DFT results

Crystal  Space group  Functional  Remark  Co5Cu7–Pt5Cu7 mixing energy (Cmmm endmembers as reference) [meV per atom]
Co2Pt3Cu7  Cmmm  DFT-HSE06  doubtful: it includes the strain energy of another functional's geometry  -117.0